We ran r²SCAN+rVV10 on a Ti3O(10-11) (P-31c)/RbAlF4(001) (P4/mbm) junction (remark: this method failed a lab check: work of separation) and found that its work of interfacial separation is 0.265 J m-2. We ran r²SCAN+rVV10 with HSE06 band edges on F-43m BP(110) on I-4 BPO4(100) and found that its valence band offset ΔE_v (positive if lower in BPO4) is 4.55 eV and its conduction band offset ΔE_c (positive if lower in BPO4) is -3.13 eV. We ran r²SCAN+rVV10 with HSE06 band edges on AgMg(110) on top of baddeleyite-type HfO2(111) and found that its n-type SBH is 1.29 eV. We ran r²SCAN+rVV10 on Pm-3m TbMg(100) on I-4 ZnGa2S4(100) and found that its shortest interatomic distance across the interface is 2.52 Å and its interface dipole potential step ΔV is -2.47 eV. When P-4m2 InGaP2(100) [zincblende (110)] on P4/nmm LaOBr(001) is calculated with r²SCAN+rVV10 with HSE06 band edges, the valence band offset ΔE_v (positive if lower in LaOBr) is 2.42 eV and the conduction band offset ΔE_c (positive if lower in LaOBr) is -0.825 eV. We ran r²SCAN+rVV10 on Fm-3m CeO2(110) on Fd-3m Ge(110), fit 2 and found that its work of interfacial separation is 1.60 J m-2, its shortest interatomic distance across the interface is 1.83 Å and its interface dipole potential step ΔV is -1.30 eV. When an AgAlTe2(101) (I-42d)/YVO4(100) (I41/amd) junction is calculated with r²SCAN+rVV10, the work of interfacial separation is 0.413 J m-2, the shortest interatomic distance across the interface is 1.81 Å and the interface dipole potential step ΔV is 0.574 eV. When SrZrO3(100) (Pm-3m) on top of SnO(001) (P4/nmm) is calculated with r²SCAN+rVV10 with HSE06 band edges, the valence band offset ΔE_v (positive if lower in SnO) is -1.90 eV and the conduction band offset ΔE_c (positive if lower in SnO) is 2.71 eV. When a SrMg(100) (Pm-3m)/NaScO2(10-14) (R-3m) junction is calculated with r²SCAN+rVV10 (remark: this method failed a lab check: work of separation), the work of interfacial separation is 0.851 J m-2. We ran r²SCAN+rVV10 on a Pt(100) (Fm-3m)/ZrO2(001) (P42/nmc) junction, fit 2 (remark: this method failed a lab check: work of separation) and found that its work of interfacial separation is 1.50 J m-2. We ran r²SCAN+rVV10 on Ir(111) on LaScO3(100) (orthorhombic perovskite structure) and found that its interlayer distance at the interface is 2.02 Å. We ran r²SCAN+rVV10 on Pa2VS6 (P21/c) and found that its net magnetic moment μ is 0.33 μB per atom.